Calculated properties

GeSe glass, one Ar atom, at one cell's bottleneck, centred 2.47 Å from the nearest atom of the undisturbed glass, closest contact Ar to Se 3.08 Å, at the transition state by r²SCAN+rVV10 (remark: a learned potential made the glass; bonds of the glass change; what the saddle joins is unconfirmed; the barrier is only a lower bound for its path; a lower path may be missing) → net Bader charge of the argon atom -0.06 e, Δr_max of the host atoms 2.25 Å, E_strain (glass) 1.34 eV, strain energy still stored in the matrix after removal of the gas species 0.63 eV
amorphous HfO₂ surface at a coverage of 6.7 OH per nm², surface Hf atom (bonded to 6 O, and to Br of the adsorbate; 3.1 Å below the adsorbate-free surface's top heavy atom) beside intact adsorbed SiBr4, coverage 0.84 per nm² by r²SCAN ΔSCF on r²SCAN+rVV10 geometries (remark: its lab check passed, but had no case like this; one small patch, and a learned potential made the glass; at best metastable, as a reacted form is lower; less sure for a transition metal in a compound) → XPS chemical shift of Hf 4f7/2 from the substrate component 0.50 eV, Hf 4f7/2 initial-state shift vs. the substrate line 0.53 eV, final-state term of ΔEB(Hf 4f7/2) relative to the substrate peak -0.03 eV